{"compound": "amorphous 1:4:1 indium-gallium-zinc oxide", "system": "O atom (bonded to 2 Ga and 1 Zn; to 2 Ga and 2 Zn without the defect; 3.77 Å from the defect) at interstitial H (charge -1; as H on metal; nearest metals Zn at 1.8 Å, In at 1.9 Å, Ga at 2.9 Å, Zn at 2.9 Å and In at 3.1 Å)", "method": "r²SCAN", "remark": "not checked against measurements; a learned potential made the glass; usually not the lowest form at this charge; without the cell's charged background, about 0.2 eV higher per unit of positive charge; with the core hole its sign may differ", "initial-state O 1s core-level shift (CLS) from the mean O binding energy in the defect-free film [eV]": 0.08, "O 1s binding energy shift without final-state effects, relative to the same atom in the absence of the defect [eV]": -0.26}
{"compound": "amorphous 2:3:1 indium-gallium-zinc oxide", "system": "O atom (bonded to 1 In and 2 Ga; 3.22 Å from the defect) at an O vacancy (charge +2; the missing O was bonded to 2 In and 2 Ga; nearest metals Ga at 2.1 Å, In at 2.3 Å, Ga at 2.4 Å, In at 2.7 Å and Ga at 3.3 Å)", "method": "r²SCAN", "remark": "not checked against measurements; a learned potential made the glass; without the cell's charged background, about 0.2 eV higher per unit of positive charge; with the core hole its sign may differ", "initial-state O 1s core-level shift (CLS) from the mean O binding energy in the defect-free film [eV]": 0.29, "O 1s binding energy shift without final-state effects, relative to the same atom in the absence of the defect [eV]": 0.35}
{"compound": "amorphous gallium-zinc oxide (2:1 Ga:Zn)", "system": "O atom (bonded to 3 Ga; 2.60 Å from the defect) at interstitial H (charge -1; as H on metal; nearest metals Ga at 1.6 Å, Ga at 2.5 Å, Zn at 2.6 Å, Ga at 2.9 Å and Ga at 3.1 Å)", "method": "r²SCAN", "remark": "not checked against measurements; a learned potential made the glass; usually not the lowest form at this charge; without the cell's charged background, about 0.2 eV higher per unit of positive charge; with the core hole its sign may differ", "initial-state O 1s core-level shift (CLS) from the mean O binding energy in the defect-free film [eV]": -0.38, "O 1s binding energy shift without final-state effects, relative to the same atom in the absence of the defect [eV]": -0.76}
{"compound": "amorphous In-Ga oxide (In:Ga = 1:5)", "system": "O atom (neighbours Ga at 1.86 Å (which has 5 O), Ga at 1.89 Å (5 O), Ga at 1.91 Å (4 O)), defect-free, quenched sample 6", "method": "r²SCAN", "remark": "not checked against measurements; a learned potential made the glass", "initial-state O 1s core-level shift (CLS) from the mean O binding energy in the defect-free film [eV]": 0.40}